r²SCAN predicts that a (100)-oriented surface of tetragonal AuPt₄Mg₅ (P4/mmm, tetragonal) (2 Mg (out of 5 Mg) termination above Pt₃Au (out of Pt₄Au) and 5 Mg and, on the other side, Pt (out of Pt₄Au) termination above 3 Mg (out of 5 Mg) and Pt₄Au) has a γ_avg of 1.70 J m-2 and an average tensile surface stress (τ11 + τ22)/2 of 1.5 N/m.

r²SCAN gives a (11-1)-oriented surface of monoclinic HgCu₂SiTeS₃ (Cm, monoclinic) (a half-occupied layer of Hg termination above S) a γ_avg of 0.39 J m-2 and an average tensile surface stress (τ11 + τ22)/2 of 0.0 N/m.

r²SCAN+rVV10 gives a (101)-oriented surface of chalcopyrite silver gallium ditelluride (Te termination above Ga and, on the other side, Ag termination above Te) a γ_avg of 0.43 J m-2 and an average tensile surface stress (τ11 + τ22)/2 of 0.1 N/m.

r²SCAN predicts that a (100)-oriented surface of tetragonal PtY₂BaO₅ (P4/mbm, tetragonal) (Y termination above 2 O) has a γ_avg of 1.59 J m-2, an energy of the lowest unoccupied surface state below the CBM of 1.13 eV and an average tensile surface stress (τ11 + τ22)/2 of 0.4 N/m.

r²SCAN gives the (11-20) surface of TiNiGa (P-62m) (ending in 2 Ni (out of 3 Ni) over Ti and, on the other side, ending in Ni (out of 3 Ni) over 2 Ga) a γ_avg of 2.30 J m-2 and an average tensile surface stress (τ11 + τ22)/2 of 2.4 N/m.

r²SCAN gives a (10-10)-oriented surface of hexagonal TlGd₂ (P6₃/mmc, hexagonal) (2 Gd termination above GdTl and, on the other side, GdTl termination above GdTl) a γ_avg of 1.10 J m-2 and an average tensile surface stress (τ11 + τ22)/2 of 0.8 N/m.

r²SCAN+rVV10 predicts that the (-211) surface of AgCu3In4Te8 (P1) (ending in 2 Te over AgCu3In4Te4) has a γ_avg of 0.48 J m-2 and an average tensile surface stress (τ11 + τ22)/2 of 0.4 N/m.

r²SCAN gives a (011)-oriented surface of orthorhombic ordered ZrAsTe₀.₅Se₀.₅ (Imm2, orthorhombic) (Te termination above As and, on the other side, Se termination above As) a γ_avg of 0.43 J m-2 and an average tensile surface stress (τ11 + τ22)/2 of 1.0 N/m.

r²SCAN gives a (110)-oriented surface of tetragonal ScInP₂O₈ (I-4m2, tetragonal) (2 O termination above ScP and, on the other side, 2 O termination above InP) a γ_avg of 0.96 J m-2, a filled surface-state level above Ev of 0.39 eV, an energy of the lowest unoccupied surface state below the CBM of 0.77 eV and an average tensile surface stress (τ11 + τ22)/2 of 2.7 N/m.

r²SCAN predicts that the (10-11) surface of MnPtAl (P63/mmc) (ending in Mn over Al and, on the other side, ending in Al over Pt) has a γ_avg of 1.77 J m-2 and an average tensile surface stress (τ11 + τ22)/2 of 1.7 N/m.

r²SCAN predicts that a (101)-oriented surface of tetragonal Pd₂SrSi₂ (I4/mmm, tetragonal) (Sr termination above Pd and, on the other side, Pd termination above Si) has a γ_avg of 1.17 J m-2 and an average tensile surface stress (τ11 + τ22)/2 of 1.0 N/m.

r²SCAN gives a (0001)-oriented surface of rhombohedral Al₉Mg₂La (R-3m, rhombohedral) (Mg termination above Al and, on the other side, 3 Al termination above LaAl₂) a γ_avg of 0.83 J m-2 and an average tensile surface stress (τ11 + τ22)/2 of 1.3 N/m.

r²SCAN gives the (101) surface of Ta5B2P (I4/mcm) (ending in Ta over P and, on the other side, ending in B over Ta) a γ_avg of 3.35 J m-2 and an average tensile surface stress (τ11 + τ22)/2 of 3.2 N/m.

r²SCAN gives the (0001) surface of Zr3Cu4Si2 (P-62m) (ending in Cu3Si2 over Zr3Cu and, on the other side, ending in Zr3Cu over Cu3Si2) a γ_avg of 2.39 J m-2 and an average tensile surface stress (τ11 + τ22)/2 of 1.4 N/m.

r²SCAN gives a (101)-oriented surface of tetragonal Al₄Pt₃NiSr₂ (P-4m2, tetragonal) (a half-occupied layer of Sr termination above PtAl and, on the other side, a half-occupied layer of Sr termination above NiAl) a γ_avg of 1.17 J m-2 and an average tensile surface stress (τ11 + τ22)/2 of 1.4 N/m.

r²SCAN gives a (100)-oriented surface of monoclinic Al₂Ga₄La₃ (C2/m, monoclinic) (La termination above Ga and, on the other side, Ga termination above Al) a γ_avg of 1.23 J m-2 and an average tensile surface stress (τ11 + τ22)/2 of 0.0 N/m.

r²SCAN predicts that a (101)-oriented surface of tetragonal FeMnCaP₂ (I-4m2, tetragonal) (Mn termination above P and, on the other side, Ca termination above Fe) has a γ_avg of 1.20 J m-2 and an average tensile surface stress (τ11 + τ22)/2 of -0.5 N/m.

r²SCAN gives the (111) surface of Nb3Al2N (P4132) (ending in Al over Nb3N and, on the other side, ending in 3 Al over 3 Nb) a γ_avg of 2.30 J m-2 and an average tensile surface stress (τ11 + τ22)/2 of 1.9 N/m.

r²SCAN gives a (100)-oriented surface of cubic Mg₂₄Ho₅ (I-43m, cubic) (a half-occupied layer of Mg termination above Ho and, on the other side, a half-occupied layer of Mg termination above 4 Mg) a γ_avg of 0.92 J m-2 and an average tensile surface stress (τ11 + τ22)/2 of 0.5 N/m.

r²SCAN predicts that the (0001) surface of SnGe (P63mc) (ending in Ge over Sn and, on the other side, ending in Sn over Ge) has a γ_avg of 1.05 J m-2 and an average tensile surface stress (τ11 + τ22)/2 of -0.2 N/m.

r²SCAN gives a (111)-oriented surface of cubic Ni₂LuO₄ (Fd-3m, cubic) (a half-occupied layer of O termination above Lu and, on the other side, a half-occupied layer of O termination above O) a γ_avg of 1.57 J m-2 and an average tensile surface stress (τ11 + τ22)/2 of 0.5 N/m.

r²SCAN gives a (11-1)-oriented surface of monoclinic GaPdZnO₄ (C2/m, monoclinic) (2 O termination above PdGa and, on the other side, Zn termination above PdGaO₄) a γ_avg of 0.92 J m-2 and an average tensile surface stress (τ11 + τ22)/2 of 2.6 N/m.

r²SCAN predicts that a (100)-oriented surface of cubic CdNi₄Yb (F-43m, cubic) (2 Ni termination above Yb and, on the other side, Cd termination above 2 Ni) has a γ_avg of 1.87 J m-2 and an average tensile surface stress (τ11 + τ22)/2 of 0.9 N/m.

r²SCAN gives a (11-1)-oriented surface of monoclinic HgCu₂SiSeS₃ (Cm, monoclinic) (a half-occupied layer of Hg termination above S and Cu) a γ_avg of 0.43 J m-2 and an average tensile surface stress (τ11 + τ22)/2 of -0.5 N/m.

r²SCAN gives a (100)-oriented surface of cubic InCu₄Mg (F-43m, cubic) (Mg termination above 2 Cu and, on the other side, 2 Cu termination above In) a γ_avg of 1.39 J m-2 and an average tensile surface stress (τ11 + τ22)/2 of 0.8 N/m.

r²SCAN predicts that a (111)-oriented surface of cubic GaHfCo₂ (Fm-3m, cubic) (a half-occupied layer of Co termination above Hf and, on the other side, a half-occupied layer of Co termination above Ga) has a γ_avg of 2.56 J m-2 and an average tensile surface stress (τ11 + τ22)/2 of 2.2 N/m.

r²SCAN gives the (011) surface of SrCa2Zn4 (Immm) (ending in Sr over Zn and, on the other side, ending in Zn over Ca) a γ_avg of 0.84 J m-2 and an average tensile surface stress (τ11 + τ22)/2 of 0.1 N/m.

r²SCAN predicts that a (010)-oriented surface of orthorhombic Al₅GaRh₆ (Cmmm, orthorhombic) (Rh₂Al₂ termination above Rh₂Al₂ and, on the other side, Rh₂GaAl termination above Rh₂Al₂) has a γ_avg of 1.82 J m-2 and an average tensile surface stress (τ11 + τ22)/2 of 3.8 N/m.

r²SCAN predicts that the (110) surface of Cr3Co (Pm-3n) (ending in half a plane of Cr over Cr and Co) has a γ_avg of 2.65 J m-2 and an average tensile surface stress (τ11 + τ22)/2 of -0.5 N/m.

r²SCAN gives a (001)-oriented surface of orthorhombic ZrNiBaS₃ (Cmcm, orthorhombic) (S termination above Zr and, on the other side, BaNiS termination above S) a γ_avg of 0.73 J m-2 and an average tensile surface stress (τ11 + τ22)/2 of 0.2 N/m.

r²SCAN gives the (111) surface of Pr3InO (Pm-3m) (ending in Pr3In over O and, on the other side, ending in O over Pr3In) a γ_avg of 1.13 J m-2 and an average tensile surface stress (τ11 + τ22)/2 of 0.5 N/m.

r²SCAN predicts that the (10-11) surface of Ca3Rh4Al12 (P63/mmc) (ending in Al over 2 Ca and, on the other side, ending in Al over 4 Al) has a γ_avg of 1.51 J m-2 and an average tensile surface stress (τ11 + τ22)/2 of 1.6 N/m.